First-principles data

At the a tunnelling model on r2SCAN (VASP, relaxed) level, As substituting for Si in atomic layer 2 of the interface between amorphous Ti0.50Si0.50 and Si (site 4, coordinated by 3 Ti and 3 Si, sample 17) shows a decimal logarithm of the specific contact resistivity in ohm cm² of -9.30. According to PET-MAD (a learned potential), O hopping along Si⁴⁺-SiH2(for O)-Si⁴⁺ in amorphous SiO2, model C (across 46: Si-O-Si 162°) has a formation energy (reference: atom in c-Si) of -2.35 eV and an E_final − E_initial for the jump of 1.32 eV. According to PET-MAD (a learned potential), carbon diffusing via Si⁰–Si²⁺–NH (NH substituted for oxygen) at the SiO2/Si(001) interface strained by -2.0% (model A, entry 47: Si–Si bond length 2.36 Å, Si–O–Si bond angle 147°) has an E_final − E_initial for the jump of 1.60 eV and a migration energy barrier of 2.26 eV. According to PET-MAD (a learned potential), Ir Σ5(310) GB + V_Ir (tight site) has a grain boundary segregation energy per defect of -0.342 eV, a specific grain-boundary energy of 2.41 J/m² and a grain boundary excess volume of 0.765 Å. According to r2SCAN (our DFT code, on a learned potential's structure), the Ru (11-23) grain boundary has a specific resistance of 0.6171 fΩ m². According to r2SCAN (VASP, relaxed), As_Si at the a-Ti0.62(Si,Ge)0.38/Si0.5Ge0.5 contact (sample 3, plane 2, site 1, neighbours: 1 Ge, 3 Si) has an E_seg relative to the bulk of -0.883 eV, an electron SBH shift of -0.196 eV and an added volume ΔV from the dopant of 2.25 Å³. At the OrbMol (a learned potential, on PBE0 structures) level, H3Si-SiH3 bond activation by insertion of SiH(CH3) shows an activation barrier for insertion of 9.61 kJ/mol, a reaction energy ΔE of -216.07 kJ/mol and a ΔEST of the inserting species of 115.74 kJ/mol. At the r2SCAN (VASP, on a learned potential's structure, coarse mesh) level, a Σ3(111) GB in Ir with C segregated to the large-volume substitutional site shows a grain boundary segregation energy per defect of -0.699 eV and a specific grain-boundary energy of -1.59 J/m². At the DFT (r2SCAN) level, Ga for Si in plane 4 (site 1, with 1 Ge and 3 Si as neighbours) at a contact of amorphous Ti0.33(Si,Ge)0.67 on Si0.5Ge0.5, sample 2 shows an added volume ΔV from the dopant of 0.474 Å³, a residual energy E_res after removing the dopant of -0.00049 eV and a magnitude of the irreversible volume change left after dopant removal of 0.023 Å³. At the a tunnelling model on HSE06 + spin-orbit coupling level, P at film void site 3 (neighbors Pt ×5, Si ×3) in a-Pt0.50Si0.50/Si contact stack sample #3 (remark: the film changed) shows a decimal logarithm of the specific contact resistivity in ohm cm² of -8.54. According to HSE06 (our DFT code), oxygen on a monolayer of Ni on Co on Ni(111) has an adsorption energy ΔE_O at θ = 1/4 ML of -2.17 eV and an adsorption-induced work-function shift ΔΦ at θ = 1/4 ML of 1.6 eV. According to r2SCAN (our DFT code, on a learned potential's structure), the 2-fold supercell of a Σ3(111) molybdenum boundary with one O atom inserted in cavity 1 and another in cavity 3 has a specific resistance of 1.070 fΩ m². According to PET-MAD (a learned potential), Sb migration along the O-Si⁴⁺-O path at the Si(111)/SiO2 interface (model D, around site 24, Si-O-Si angles 145° and 134°) has a formation energy (reference: atom in c-Si) of 3.81 eV and an E_final − E_initial for the jump of 1.37 eV. At the PET-MAD (a learned potential) level, a Σ5(310) Mo grain boundary with C at interstitial site 1 and Cl at the loose substitutional site shows a grain boundary segregation energy per defect of -1.47 eV, a specific grain-boundary energy of -1.36 J/m² and a grain boundary excess volume of 1.45 Å. According to a tunnelling model on r2SCAN (our DFT code, unrelaxed), the B-doped a-Ti0.50Si0.50/Si contact (wide-cell sample 1, dopant on Si site 8 in plane 5, with 4 Si neighbors) has a decimal logarithm of the specific contact resistivity in ohm cm² of -9.10. According to r2SCAN (VASP, relaxed), S substituting for Ge in atomic layer 2 of the interface between amorphous Ti0.50Ge0.50 and Ge (site 3, coordinated by 1 Ti and 4 Ge, sample 1) has an E_seg relative to the bulk of -1.76 eV, an electron SBH shift of -0.307 eV and an added volume ΔV from the dopant of -9.05 Å³.